First-principles data

Compound, Space group, Theory, Reflectivity at 450 nm [%], Reflectivity at 550 nm [%], Reflectivity at 633 nm [%], Reflectivity at 650 nm [%]
Sc₂ZrCuO, P4/mmm, r2SCAN, 56, 48, 52, 52
Mg₃Zn₉Al₂, Immm, r2SCAN, 79, 78, 72, 71
Hf₃Rh₄, R3̄, r2SCAN, 45, 46, 52, 52
Pd3GeAs, Pmc21, r2SCAN, 52, 53, 57, 58